Simulation summary

[ωB97M-V//r²SCAN+rVV10] amorphous HfO2 with 6.7 F/nm², reaction Hf(Me2amd)* + 3 F* → Hf vacancy + HfF3(Me2amd)(g) (Me2amd = N,N'-dimethylacetamidinate) at a top Hf atom (originally bonded to 5 F and 1 O), 1.19 nm² cell (remark: not checked against measurements; one patch of a glass that a learned potential made; the surface is metastable, as it has a lower form): energy required for desorption of the etch product = 4.70 eV
[rev-vdW-DF2//r²SCAN+rVV10] α-AlF3(01-12) decorated with a single added AlF3 unit, reaction AlBr2* + F* → AlFBr2(g) at the added Al atom (originally bonded to 5 F), 1.92 nm² cell (remark: not checked against measurements; a state may be metastable): energy required for desorption of the etch product = 2.56 eV